DFT results

When rhombohedral Co4NiPd3 [No. 166] is calculated with PET-OMat-S (machine-learned potential), the isotropic shear modulus μ (Hill approximation) is 81.74 GPa, the Hill Young's modulus EH is 211.8 GPa, the elastic stiffness constant C11 is 300.5 GPa, the elastic stiffness constant C12 is 116.9 GPa, the elastic stiffness constant C13 is 98.30 GPa and the elastic stiffness constant C33 is 326.5 GPa.
We ran MACE-MPA-0 (machine-learned potential) on cubic Al3S4 [No. 215] and found that its isotropic shear modulus μ (Hill approximation) is 20.72 GPa, its Hill Young's modulus EH is 55.59 GPa, its total energy with respect to the C2/m structure is -9.31 meV/atom, its ν_VRH is 0.341, its longitudinal acoustic velocity (polycrystalline average) is 6.000 km/s and its polycrystalline shear wave velocity is 2.945 km/s.
We ran r2SCAN+rVV10 on Sb2SSe2 [P-3m1] and found that its isotropic shear modulus μ (Hill approximation) is 17.92 GPa, its Hill Young's modulus EH is 46.08 GPa, its elastic stiffness constant C11 is 90.03 GPa, its elastic stiffness constant C12 is 28.92 GPa and its elastic stiffness constant C13 is 17.89 GPa.
When rhombohedral Al4RhRu2 [No. 166] is calculated with PET-OMat-S (machine-learned potential), the isotropic shear modulus μ (Hill approximation) is 47.78 GPa, the Hill Young's modulus EH is 130.3 GPa, the elastic stiffness constant C11 is 263.5 GPa, the elastic stiffness constant C12 is 117.7 GPa, the elastic stiffness constant C13 is 102.5 GPa and the elastic stiffness constant C33 is 258.0 GPa.
When rhombohedral N7Nb4Ti3 [No. 166] is calculated with PET-OMat-S (machine-learned potential), the isotropic shear modulus μ (Hill approximation) is 116.8 GPa, the Hill Young's modulus EH is 307.0 GPa, the elastic stiffness constant C11 is 419.7 GPa, the elastic stiffness constant C12 is 167.6 GPa, the elastic stiffness constant C13 is 229.4 GPa and the elastic stiffness constant C33 is 386.4 GPa.
We ran r2SCAN on trigonal Ba2CaO3 [No. 164] and found that its isotropic shear modulus μ (Hill approximation) is 42.72 GPa, its Hill Young's modulus EH is 109.7 GPa, its elastic stiffness constant C11 is 131.5 GPa, its elastic stiffness constant C12 is 58.19 GPa and its elastic stiffness constant C13 is 56.67 GPa.
When rhombohedral Fr4P2Zn [No. 166] is calculated with PET-MAD-S 1.6 (machine-learned potential), the isotropic shear modulus μ (Hill approximation) is 7.16 GPa, the Hill Young's modulus EH is 18.79 GPa, the elastic stiffness constant C11 is 28.63 GPa, the elastic stiffness constant C12 is 14.07 GPa, the elastic stiffness constant C13 is 8.01 GPa and the elastic stiffness constant C33 is 32.26 GPa.
We ran PET-OMat-S (machine-learned potential) on trigonal Al3Rh2 [No. 164] and found that its isotropic shear modulus μ (Hill approximation) is 51.63 GPa, its Hill Young's modulus EH is 138.0 GPa, its elastic stiffness constant C11 is 206.0 GPa, its elastic stiffness constant C12 is 103.0 GPa, its elastic stiffness constant C13 is 103.0 GPa and its elastic stiffness constant C33 is 236.7 GPa.
We ran LDA on cubic BiP3Y4 [No. 221] and found that its isotropic shear modulus μ (Hill approximation) is 55.49 GPa, its Hill Young's modulus EH is 137.2 GPa, its elastic stiffness constant C11 is 213.4 GPa, its elastic stiffness constant C12 is 23.22 GPa, its elastic stiffness constant C44 is 38.09 GPa and its ν_VRH is 0.236.
We ran vdW-DF3-opt1 on orthorhombic caesium cyanide (CsCN) [No. 59] and found that its isotropic shear modulus μ (Hill approximation) is 3.09 GPa, its Hill Young's modulus EH is 8.67 GPa, its ν_VRH is 0.403, its longitudinal acoustic velocity (polycrystalline average) is 2.516 km/s and its polycrystalline shear wave velocity is 1.015 km/s.
When B1 rubidium hydride is calculated with r2SCAN+rVV10, the isotropic shear modulus μ (Hill approximation) is 8.98 GPa, the Hill Young's modulus EH is 21.86 GPa, the elastic stiffness constant C11 is 30.92 GPa, the elastic stiffness constant C12 is 3.92 GPa and the elastic stiffness constant C44 is 6.79 GPa.
When triclinic C46H44N6Se2 [No. 2] is calculated with r2SCAN+D3(BJ), the isotropic shear modulus μ (Hill approximation) is 3.65 GPa, the Hill Young's modulus EH is 9.92 GPa and the ν_VRH is 0.359.
We ran EAM (force field) on Ag7Al [Fmmm] and found that its isotropic shear modulus μ (Hill approximation) is 29.83 GPa, its Hill Young's modulus EH is 81.34 GPa, its ν_VRH is 0.364, its longitudinal acoustic velocity (polycrystalline average) is 3.815 km/s, its polycrystalline shear wave velocity is 1.766 km/s and its θD from the mean sound velocity is 230.4 K.
We ran PET-OMAD-S (machine-learned potential) on tetragonal BiSbTl2 [No. 115] and found that its isotropic shear modulus μ (Hill approximation) is 11.97 GPa, its Hill Young's modulus EH is 32.08 GPa, its elastic stiffness constant C11 is 52.97 GPa, its elastic stiffness constant C12 is 18.73 GPa, its elastic stiffness constant C13 is 28.75 GPa and its elastic stiffness constant C33 is 42.81 GPa.
When tetragonal ordered Si0.5Ge0.5O2 [No. 82] is calculated with PBEsol, the isotropic shear modulus μ (Hill approximation) is 22.21 GPa, the Hill Young's modulus EH is 52.21 GPa, the elastic stiffness constant C11 is 66.48 GPa, the elastic stiffness constant C12 is -14.47 GPa and the elastic stiffness constant C13 is 21.67 GPa.
We ran PET-OMat-S (machine-learned potential) on cubic AlNbRh4 [No. 216] and found that its isotropic shear modulus μ (Hill approximation) is 71.41 GPa, its Hill Young's modulus EH is 192.7 GPa, its elastic stiffness constant C11 is 292.3 GPa, its elastic stiffness constant C12 is 173.2 GPa, its elastic stiffness constant C44 is 80.64 GPa and its ν_VRH is 0.349.
When monoclinic C5STi6 [No. 12] is calculated with SevenNet-0 (machine-learned potential), the isotropic shear modulus μ (Hill approximation) is 139.9 GPa, the Hill Young's modulus EH is 351.0 GPa, the ν_VRH is 0.255, the longitudinal acoustic velocity (polycrystalline average) is 9.376 km/s, the polycrystalline shear wave velocity is 5.379 km/s and the θD from the mean sound velocity is 803.4 K.
When rhombohedral Bi3InS2Te4 [No. 160] is calculated with PET-OMat-S+D3(BJ) (machine-learned potential), the isotropic shear modulus μ (Hill approximation) is 18.35 GPa, the Hill Young's modulus EH is 48.06 GPa, the elastic stiffness constant C11 is 76.08 GPa, the elastic stiffness constant C12 is 34.47 GPa, the elastic stiffness constant C13 is 29.00 GPa and the elastic stiffness constant C33 is 51.26 GPa.
We ran SevenNet-0 (machine-learned potential) on hexagonal CInMnTi [No. 186] and found that its isotropic shear modulus μ (Hill approximation) is 44.51 GPa, its Hill Young's modulus EH is 114.3 GPa, its elastic stiffness constant C11 is 156.7 GPa, its elastic stiffness constant C12 is 73.24 GPa, its elastic stiffness constant C13 is 51.50 GPa and its elastic stiffness constant C33 is 133.6 GPa.
When cubic bismuth nickel oxide (BiNiO3) [No. 221] is calculated with SevenNet-l3i5 (machine-learned potential), the isotropic shear modulus μ (Hill approximation) is 71.07 GPa, the Hill Young's modulus EH is 187.9 GPa, the total energy with respect to the R-3c structure is 147.8 meV/atom, the ν_VRH is 0.322, the longitudinal acoustic velocity (polycrystalline average) is 5.331 km/s and the polycrystalline shear wave velocity is 2.732 km/s.
We ran PET-MAD-S 1.6 (machine-learned potential) on rhombohedral Al5As4Ga3N4 [No. 160] and found that its isotropic shear modulus μ (Hill approximation) is 53.89 GPa, its Hill Young's modulus EH is 138.1 GPa, its elastic stiffness constant C11 is 167.9 GPa, its elastic stiffness constant C12 is 58.39 GPa, its elastic stiffness constant C13 is 66.75 GPa and its elastic stiffness constant C33 is 245.5 GPa.
We ran PET-OMat-S (machine-learned potential) on monoclinic NbNi5 [No. 12] and found that its isotropic shear modulus μ (Hill approximation) is 78.03 GPa, its Hill Young's modulus EH is 206.8 GPa, its ν_VRH is 0.325, its longitudinal acoustic velocity (polycrystalline average) is 5.776 km/s, its polycrystalline shear wave velocity is 2.942 km/s and its θD from the mean sound velocity is 430.4 K.
We ran MACE-MPA-0 (machine-learned potential) on orthorhombic FeMn3Ni6Pd2 [No. 25] and found that its isotropic shear modulus μ (Hill approximation) is 79.17 GPa, its Hill Young's modulus EH is 204.5 GPa, its ν_VRH is 0.292, its longitudinal acoustic velocity (polycrystalline average) is 5.567 km/s, its polycrystalline shear wave velocity is 3.019 km/s and its θD from the mean sound velocity is 431.9 K.
When Pt2MoTeSe5 [Cm] is calculated with r2SCAN (remark: doubtful: it relaxed to a cell whose proportions differ from the given one's by over 8%), the isotropic shear modulus μ (Hill approximation) is 13.16 GPa, the Hill Young's modulus EH is 33.89 GPa, the ν_VRH is 0.288, the longitudinal acoustic velocity (polycrystalline average) is 2.402 km/s and the polycrystalline shear wave velocity is 1.311 km/s.
When cubic CaCe2O4 [No. 227] is calculated with MACE-MPA-0+D3(BJ) (machine-learned potential), the isotropic shear modulus μ (Hill approximation) is 27.71 GPa, the Hill Young's modulus EH is 75.91 GPa, the elastic stiffness constant C11 is 129.4 GPa, the elastic stiffness constant C12 is 80.90 GPa, the elastic stiffness constant C44 is 30.28 GPa and the ν_VRH is 0.370.
When cubic BaBiK [No. 216] is calculated with PET-MAD-S 1.6+D3(BJ) (machine-learned potential), the isotropic shear modulus μ (Hill approximation) is 10.05 GPa, the Hill Young's modulus EH is 25.68 GPa, the elastic stiffness constant C11 is 37.08 GPa, the elastic stiffness constant C12 is 10.44 GPa, the elastic stiffness constant C44 is 8.31 GPa and the ν_VRH is 0.278.
When trigonal AlIn7N4P4 [No. 156] is calculated with PET-OMat-S (machine-learned potential), the isotropic shear modulus μ (Hill approximation) is 34.16 GPa, the Hill Young's modulus EH is 89.75 GPa, the elastic stiffness constant C11 is 126.8 GPa, the elastic stiffness constant C12 is 53.33 GPa, the elastic stiffness constant C13 is 53.23 GPa and the elastic stiffness constant C33 is 151.2 GPa.
When orthorhombic MgPdY [No. 62] is calculated with PET-OMat-S (machine-learned potential), the isotropic shear modulus μ (Hill approximation) is 16.51 GPa, the Hill Young's modulus EH is 45.80 GPa, the total energy with respect to the P-62m structure is 14.02 meV/atom, the ν_VRH is 0.387, the longitudinal acoustic velocity (polycrystalline average) is 4.015 km/s and the polycrystalline shear wave velocity is 1.723 km/s.
When tetragonal Ba3EuO10Ti4 [No. 139] is calculated with MACE-MPA-0 (machine-learned potential), the isotropic shear modulus μ (Hill approximation) is 58.17 GPa, the Hill Young's modulus EH is 149.4 GPa, the elastic stiffness constant C11 is 259.7 GPa, the elastic stiffness constant C12 is 75.56 GPa, the elastic stiffness constant C13 is 72.24 GPa and the elastic stiffness constant C33 is 134.2 GPa.
When tetragonal Mn5Mo3 [No. 123] is calculated with PET-OMat-S (machine-learned potential), the isotropic shear modulus μ (Hill approximation) is 58.86 GPa, the Hill Young's modulus EH is 158.0 GPa, the elastic stiffness constant C11 is 222.5 GPa, the elastic stiffness constant C12 is 145.1 GPa, the elastic stiffness constant C13 is 126.5 GPa and the elastic stiffness constant C33 is 261.2 GPa.
We ran PET-OMat-S (machine-learned potential) on cubic Co5Ti [No. 216] and found that its isotropic shear modulus μ (Hill approximation) is 71.22 GPa, its Hill Young's modulus EH is 187.2 GPa, its elastic stiffness constant C11 is 244.2 GPa, its elastic stiffness constant C12 is 129.3 GPa, its elastic stiffness constant C44 is 82.23 GPa and its ν_VRH is 0.314.
We ran MACE-MPA-0 (machine-learned potential) on tetragonal ORbS2V2 [No. 123] (at the lattice parameters of CsV2S2O) and found that its isotropic shear modulus μ (Hill approximation) is 16.18 GPa, its Hill Young's modulus EH is 40.63 GPa, its ν_VRH is 0.256, its longitudinal acoustic velocity (polycrystalline average) is 3.731 km/s, its polycrystalline shear wave velocity is 2.137 km/s and its θD from the mean sound velocity is 256.6 K.